| compound | symmetry | method | remark | formation energy per atom [eV per atom] |
|---|---|---|---|---|
| TaZrSe4 | P2/m | AM05 | doubtful: it includes the strain energy of another functional's geometry | -1.04 |